{"formula": "LiMn8N12", "sg": "P-6m2", "xc": "DFT (r2SCAN)", "calculated band-gap energy [eV]": 0.0}
{"formula": "Ag2CuSO3F4", "sg": "P1", "xc": "hybrid DFT (HSE06)", "calculated smallest direct band-gap energy Eg,dir [eV]": 3.90}
{"formula": "Ta3C", "sg": "R-3m", "xc": "DFT (r2SCAN)", "V/N [Å3/atom]": 15}
{"formula": "YMnScS4(211) surface", "sg": "Imma", "xc": "DFT (r2SCAN)", "E_surf [J/m²]": 0.8}
{"formula": "Ba3MgMn6Cu2As6Te2", "sg": "Imm2", "xc": "DFT (r2SCAN)", "V/N [Å3/atom]": 24}
{"formula": "Au2SbI", "sg": "P4/mmm", "xc": "r2SCAN+rVV10", "D_calc [g/cm3]": 9.32, "signed distance to the hull of all other phases (positive above) [meV per atom]": 179, "atomization energy per atom [eV atom⁻¹]": 2.93, "Fermi-level density of states [per eV per atom]": 0.32}
{"formula": "GeNbO", "sg": "P21", "xc": "DFT (r2SCAN)", "magnetic moment per atom [μB per atom]": 0.0}
{"formula": "TaIrSi", "sg": "Pnma", "xc": "the RPA on formation and cohesion (on r2SCAN's orbitals)", "E_f (RPA) [eV atom⁻¹]": -0.82, "RPA cohesive energy [eV atom⁻¹]": 7.41}
{"formula": "Cd8Te7Se", "sg": "F-43m", "xc": "derived from G₀W₀@HSE06", "one-shot GW bandgap correction ΔEg on top of HSE06 [eV]": 0.36}
{"formula": "Ba3Sn3Bi4", "sg": "P2/m", "xc": "DFT (r2SCAN)", "magnetic moment per atom [μB per atom]": 0.0}
{"formula": "RaBaCuInS4", "sg": "P21/c", "case": "no spin", "xc": "DFT (r2SCAN)", "D_calc [g/cm3]": 5.29, "atomization energy per atom [eV atom⁻¹]": 4.19}
{"formula": "Ti8C3N", "sg": "P63mc", "xc": "DFT (r2SCAN)", "formation energy [eV atom⁻¹]": -0.9}